ωB97M-V/C-PCM//B3LYP-D4 gives the oxidation of the Si–Si bond in the silicon cluster model Si(SiH3)(OH)F-SiH3 by HO2⁻ in aqueous solution (3 further explicit waters, etchant at 1 mol/L, multistep oxidation) (remark: this method missed its lab check) a free energy of activation ΔG_act (25 °C, max. rise from reactants or any prior minimum) of 36.9 kJ mol⁻¹ and a log10 of the per-bond transition state theory rate in s⁻¹ at 25 °C in 1 M etchant of 6.3.
r2SCAN+rVV10 gives GaN in the flat-layer P6_3/mmc-type hexagonal structure (planarity imposed), 33.3% of cation sites occupied by Yb (stress-free, one quasi-random Ga32Yb16N48 cell) a V per cation of 25.20 Å3 and a c/a of 1.340.